Computed values

DFT-PBEsol predicts that IrCo2Cu2Al in Imm2 (at p = 12 GPa) has an average volume per atom of 11.5 Å³/atom.